## BaPt (Cmcm)
r²SCAN+rVV10 results
net moment: 0.00 μB/atom

## Tl$_3$SeBr (Cmcm)
r²SCAN+rVV10 results
net moment: 0.00 μB/atom

## Li$_3$ZnInS$_4$ (Pmn2$_1$)
r²SCAN results
net moment: 0.00 μB/atom

## ZrSn$_5$S$_{12}$ (P2/m)
HSE06+D3 results
net moment: 0.00 μB/atom

## CaRhSi (Pnma)
r²SCAN results
net moment: 0.00 μB/atom

## Rb$_3$Pb$_2$F$_{11}$ (I4/mmm)
r²SCAN results
net moment: 0.00 μB/atom

## CuTe$_2$I (P2$_1$/c)
r²SCAN+rVV10 results
net moment: 0.00 μB/atom

## PbPt2O6 (P-31m)
r²SCAN+rVV10 results
net moment: 0.00 μB/atom